tetragonal Al<sub>2</sub>Ru<sub>3</sub>Mo(110) surface in P4/mmm, No. 123, slab thickness = 8.4 Å | HISS | work function 4.80 eV
tetragonal copper iron tin sulfide in I-42m, No. 121, substitutional zinc on the copper site, on 1 of 8 sublattice sites | r²SCAN (remark: not the ground state) | lattice constant a 5.463 Å | lattice constant c 10.67 Å | mean distance from the doped site to its 4 nearest neighbours 2.342 Å | change in volume per atom 1.045 %
Rb2TeSeS4 in P1 | optB88-vdW | mean electron mass 0.88 m_e
Ce2Si7 in Cmmm | HSE | density of states within about 0.2 eV of the Fermi level 0.541 states/eV per atom
tetragonal Mg<sub>2</sub>SSe in I-42d, No. 122, substitutional iodine on the sulfur site, I doping level: 25% | HSE | theoretical widest gap near the Fermi level 2.340 eV | theoretical gap between filled and empty levels 0.299 eV | net spin moment of the cell 1 μB | largest spin moment on one atom 0.055 μB
Mn16SiGe in C2/m | SevenNet-l3i5 (machine-learned potential) | volume 11.0 Å³/atom
Nb4SiBi2 in I4/mcm, (100) surface, 10.5 Å film | GAM (remark: doubtful: it includes the strain energy of another functional's geometry) | surface energy 1.31 J/m2
tetragonal FeRuY<sub>2</sub>Si<sub>2</sub> in P-4m2, No. 115, substitutional germanium on the silicon site, on 1 of 8 sublattice sites | SevenNet-l3i5 (machine-learned potential) | substitution energy 0.21 eV
tetragonal FeSc<sub>2</sub>Mg(110) surface in P4/mmm, No. 123, slab thickness = 8.8 Å | HSEsol | work function 3.50 eV
tetragonal Cu<sub>9</sub>Ag(110) surface in P4/mmm, No. 123, slab thickness = 7.3 Å | GGA-PBEsol | theoretical band gap 0.00 eV
tetragonal MoTi<sub>2</sub>Sb(110) surface in P4/mmm, No. 123, slab thickness = 12.0 Å | HISS (remark: doubtful: it includes the strain energy of another functional's geometry) | surface energy 1.58 J/m2
tetragonal NbTaHf in I4mm, No. 107 | PET-MAD-S 1.6 (machine-learned potential) | lowest optical phonon at the zone centre (negative if imaginary) 111.5 cm⁻¹
LaOH in R-3m, neutral Li interstitial, 24-atom cell | GGA-PBEsol | net spin moment of the cell 1 μB | largest spin moment on one atom 0.035 μB
TaTiRu6 in Pmm2 | HSE | theoretical band gap 0.00 eV
Mg4SeTe3 in R3m, Bi substituting for Se, 1 in 4 | AM05 | theoretical widest gap near the Fermi level 1.323 eV | theoretical gap between filled and empty levels 0.000 eV
Sn<sub>2</sub>HfS<sub>6</sub>, substitutional bismuth on the tin site in a sheet, on 1 of 8 sublattice sites | r²SCAN+rVV10 | work function 6.73 eV
monoclinic BiLuBa<sub>2</sub>O<sub>6</sub> in C2/m, No. 12, substitutional silicon on the bismuth site, on 1 of 4 sublattice sites | r²SCAN | substitution energy -2.88 eV
hexagonal K<sub>4</sub>Na<sub>2</sub>AsBi in P-6m2, No. 187, substitutional tin on the bismuth site, on 1 of 4 sublattice sites | HSE (remark: doubtful: the moment doesn't fit the electron count, so bands are partly filled on this k-mesh) | theoretical gap between filled and empty levels 0.000 eV | net spin moment of the cell 1.25 μB | largest spin moment on one atom 0.358 μB
tetragonal BiAg<sub>3</sub>Se<sub>4</sub> in I-42m, No. 121, substitutional mercury on the silver site (site 1 of 2), on 1 of 12 sublattice sites | PET-OMat-S (machine-learned potential) | substitution energy -0.33 eV
LaSi2TaO8 in I-4, N substituting for O (site 2 of 2), 1 in 32 | vdW-DF-C09 | net spin moment of the cell 1 μB | largest spin moment on one atom 0.605 μB
rhombohedral Sr<sub>2</sub>AsCl in R-3m, No. 166 | r²SCAN+SOC | theoretical band gap 1.68 eV
ScAlN2 in P3m1, Sn substituting for Al (site 1 of 2), 1 in 8 | r²SCAN+rVV10 (remark: doubtful) | net spin moment of the cell 0.000 μB | largest spin moment on one atom 0.000 μB
rhombohedral AlCrIn<sub>2</sub>O<sub>6</sub> in R3, No. 146, substitutional fluorine on the oxygen site (site 2 of 2), F doping level: 8.33% | GGA-PBEsol | lattice constant a 5.259 Å | lattice constant c 13.53 Å | mean distance from the doped site to its 4 nearest neighbours 2.232 Å | change in volume per atom 2.316 %
C15 Co<sub>2</sub>Hf in Fd-3m, No. 227, substitutional platinum on the cobalt site, on 1 of 16 sublattice sites | GGA-PBEsol (remark: doubtful: two programs disagree under PBEsol) | spin polarisation near the Fermi level -17.27 % | net spin moment of the cell 5.316 μB | largest spin moment on one atom 0.423 μB